the La-Ni-Pt-In compound La2Ni2Pt5In (P4/mbm) was studied in r2SCAN meta-GGA, where its imaginary dielectric function ε2 (interband only) at 3 eV equals 15 and its imaginary dielectric function ε2 (interband only) at 5 eV equals 8.4.